Calculated properties

formula & space group & system & theory & remark & energy of formation [eV] \\
\hline
Zn$_2$GaAl$_3$O$_8$ & Cm, No. 8 & neutral oxygen vacancy ($\mathrm{V_{O}}$) (site 4 of 8), 28-atom host supercell, chemical potentials taken from the elemental phases & DFT-r2SCAN & doubtful: it includes the strain energy of another functional's geometry & 3.53 \\
AlB$_5$N$_6$ & R3, No. 146 & neutral boron vacancy ($\mathrm{V_{B}}$) (site 1 of 3), 48-atom host supercell, chemical potentials taken from the elemental phases & DFT-PBE & doubtful: it includes the strain energy of another functional's geometry & 7.80 \\
SiGe & P21 & neutral H interstitial, 32-atom cell, Ge-rich & DFT-PBEsol & doubtful: it includes the strain energy of another functional's geometry & 1.37 \\
ZrMoN$_2$ & P$\bar{6}$m2, No. 187 & neutral zirconium vacancy ($\mathrm{V_{Zr}}$), 36-atom host supercell, chemical potentials taken from the elemental phases & DFT-PBEsol & - & 1.62 \\
NiGa$_2$S$_4$ (nickel thiogallate) & - & neutral gallium vacancy ($\mathrm{V_{Ga}}$) in a sheet, 28-atom host supercell, chemical potentials taken from the elemental phases & DFT-PBE & - & 2.71 \\
Mo$_2$S$_3$Se & Pm, No. 6 & neutral molybdenum vacancy ($\mathrm{V_{Mo}}$) (next to 4 S and 2 Se), 36-atom host supercell, chemical potentials taken from the elemental phases & DFT (LDA) & doubtful: it includes the strain energy of another functional's geometry & 6.95 \\
Cd$_3$Zn$_3$TeS$_2$Se$_3$ & P31m, No. 157 & neutral cadmium vacancy ($\mathrm{V_{Cd}}$), 36-atom host supercell, chemical potentials taken from the elemental phases & r2SCAN+D3(BJ) & doubtful: it includes the strain energy of another functional's geometry & 3.78 \\
Hf3ZrO8 & I-42m & neutral O vacancy (4-fold site), 24-atom cell, from the pure elements & SevenNet-0+D3(BJ) (machine-learned potential) & - & 6.75 \\
Al$_4$GaN$_5$ & R3m, No. 160 & neutral gallium on the aluminum site ($\mathrm{Ga_{Al}}$) (site 2 of 4), 40-atom host supercell, chemical potentials taken from the elemental phases & DFT-r2SCAN & doubtful: it includes the strain energy of another functional's geometry & 1.99 \\
LaPd$_5$ & P6/mmm, No. 191 & neutral lanthanum vacancy ($\mathrm{V_{La}}$), 36-atom cell, Pd-rich growth conditions & rSCAN & doubtful: it includes the strain energy of another functional's geometry & 2.61 \\
2H-molybdenum(IV) selenide & - & neutral molybdenum vacancy ($\mathrm{V_{Mo}}$), 24-atom cell, Mo-rich growth conditions & PBE+D3(BJ) & - & 5.28 \\
CoPt$_2$NiSi$_4$ & Pm, No. 6 & neutral silicon vacancy ($\mathrm{V_{Si}}$) (site 2 of 4), 32-atom host supercell, chemical potentials taken from the elemental phases & DFT (LDA) & doubtful: it includes the strain energy of another functional's geometry & 3.11 \\
CdSnO$_3$ (cadmium metastannate) & C2/m, No. 12 & neutral tin vacancy ($\mathrm{V_{Sn}}$), 30-atom host supercell, chemical potentials taken from the elemental phases & MACE-MPA-0 (machine-learned potential) & - & 9.65 \\
Pt$_2$AgZn & Pmmm, No. 47 & neutral zinc on the platinum site ($\mathrm{Zn_{Pt}}$), +1% biaxial strain in the (100) plane ({100} in the parent tetragonal cell), 32-atom supercell, referenced to the pure elements & PET-MAD-S 1.6 (machine-learned potential) & - & -0.42 \\
hexagonal lanthanum sesquioxide & P$\bar{3}$m1, No. 164 & neutral oxygen vacancy ($\mathrm{V_{O}}$) (4-fold site), 30-atom cell, La-rich growth conditions & SevenNet-0 (machine-learned potential) & - & 0.27 \\
TiPdGe & P31m, No. 157 & neutral germanium vacancy ($\mathrm{V_{Ge}}$) (next to 6 Pd and 3 Ti), 27-atom host supercell, chemical potentials taken from the elemental phases & DFT-PBE & doubtful: it includes the strain energy of another functional's geometry & 0.74 \\